{"compound": "ZrNiGe", "space_group": "Pnma, No. 62", "system": "(210) facet, spin polarisation off", "method": "r2SCAN+rVV10", "work function [eV]": 4.33}
{"compound": "Pt₂Ga₃Ge", "space_group": "Pn-3m, No. 224", "method": "DFT (r2SCAN)", "ΔEf [eV per atom]": -0.55}
{"compound": "MgBe2S3", "space_group": "Cmc21", "system": "(100) surface", "method": "r2SCAN+rVV10", "ionization potential [eV]": 7.19}
{"compound": "LiBi₃SiO₇", "space_group": "P6₃, No. 173", "system": "(11-20) facet", "method": "DFT (r2SCAN)", "ionization potential [eV]": 5.16}